Simulation summary

Y₂FeZnC in P4/mmm, no. 123 (+2.4% uniaxial deformation along [110]) was studied in PBEsol, where its theoretical bandgap equals 0.00 eV.
NiPdAg₂O₄ in P2/m, no. 10 (+2% biaxial strain parallel to (001)) was studied in HSE06, where its theoretical bandgap equals 1.17 eV.
RhGa₂ in I4/mcm, no. 140 was studied in HSE06 (remark: doubtful), where its theoretical bandgap equals 0.00 eV.
MgCdZnS₃ in P1, no. 1 (same cell size and shape as MgCdZnSe₃) was studied in HSE06, where its theoretical bandgap equals 2.72 eV.